formula & space group & method & average partial charge on yttrium by Bader partitioning [e] & average partial charge on palladium by Bader partitioning [e] & average partial charge on phosphorus by Bader partitioning [e] \\
\hline
hexagonal PPdY & P63/mmc & r2SCAN meta-GGA & 1.83 & -0.75 & -1.08 \\